## HfMnP in P4/nmm
PET-OMat-S (machine-learned potential) results
bulk modulus: 194 GPa

## PtAgCu3 in Cm, +2.25% shear strain between [010] and [001]
PBE results
mean distance to the nearest neighbour: 2.560 Å
shortest distance from Pt to its first shell of neighbours: 2.560 Å
longest distance from Pt to its first shell of neighbours: 2.868 Å

## Y3GaC in Pm-3m
SevenNet-l3i5 (machine-learned potential) results
volume: 23 Å³ per atom

## TiCo6Ge4Si2 in P-6m2
PBEsol results
volume: 12 Å³ per atom

## LaAsP2 in C2/m, -3% biaxial strain in the (010) plane
PBE results
volume: 21 Å³ per atom

## MoNbSe4 in Cmmm, on the lattice of MoVSe4
PBE results
theoretical band gap: 0.0 eV

## Cu2Al3 in P-3m1, +1.6% biaxial strain in the (0001) plane, other dimensions held
PBE results
mean distance to the nearest neighbour: 2.489 Å
shortest distance from Cu to its first shell of neighbours: 2.472 Å
longest distance from Cu to its first shell of neighbours: 2.909 Å

## MgZn2Te3 in P-4m2, +4.5% shear strain between [100] and [001]
HSE06@PBE results
theoretical smallest direct gap: 2.267 eV

## SbBN2 in P3m1
LDA results
density of states within about 0.4 eV of the Fermi level: 0.191 states/eV per atom

## MgTe in F-43m
mBJ results
theoretical smallest direct gap: 3.379 eV
measured: band gap 3.4 eV (zincblende, direct, low temperature)

## TaTiC2 in P4/mmm, +0.8% uniaxial strain along [100]
PBEsol results
lattice constant c: 4.355 Å
density: 9.969 g/cm³
mean distance to the nearest neighbour: 2.178 Å
shortest distance from Ti to its first shell of neighbours: 2.178 Å
longest distance from Ti to its first shell of neighbours: 2.199 Å
mean transverse strain: -0.175 %

## SnFe3Ge2 in P-6m2, spins alternating (0001) planes
LDA results
density of states within about 0.4 eV of the Fermi level: 0.765 states/eV per atom
largest spin moment on one atom: 1.782 μB

## YAgSeTe in R3m
RPBE results
hole mass (harmonic mean over directions): 0.244 m_e

## Li2NbBiO6 in R3
MACE-MPA-0 (machine-learned potential) results
remark: without LO-TO splitting
highest zone-center phonon frequency: 675 cm⁻¹

## YCo5 in P6/mmm
vdW-DF-C09 results
net magnetic moment: 1.1 μB per atom
measured: saturation moment per atom 1.32 μB (0 K)

## TiSTe in P-6m2
rVV10 results
density of states within about 0.2 eV of the Fermi level: 0.757 states/eV per atom
spin polarisation near the Fermi level: 23.13 %
largest spin moment on one atom: 0.130 μB